Ce-Rh-In compound CeRh₂In (space group Fm3̄m, #225)
functional: PBE
net magnetization: 0.10 μB/atom

TeOF2 (space group P21)
functional: HSE06
computed minimum direct band gap: 5.70 eV

ZrSe₂S (space group P2₁/m, #11)
functional: r²SCAN
formation enthalpy: -1.31 eV per atom

SrMn2H6 (space group I41md), transition: Curie
functional: PBE force theorem
Curie-Weiss temperature ΘCW from force-theorem exchange parameters: 1307 K
magnon bandwidth from the magnetic force theorem: 419 meV
magnon stiffness calculated with the force theorem: 246 meV Å²

Mn₂CrI₃Br₄ (space group C2/m, #12)
functional: r2SCAN+rVV10
net magnetization: 1.30 μB/atom

BaMgSe2 (space group R-3m)
functional: r2SCAN+rVV10
mean atomic volume: 27.5 Å3/atom

Rb₃Cr₄O₁₂ (rubidium chromium oxide) (space group R3, #146)
functional: r2SCAN+rVV10
mass density: 3.62 g/cm³
formation energy ΔEcp relative to the most competing phases: 67 meV per atom
cohesive energy: 4.78 eV per atom

CdNiF₅ (cadmium nickel fluoride) (space group P1̄, #2)
functional: r2SCAN+U
mean atomic volume: 13.1 Å3/atom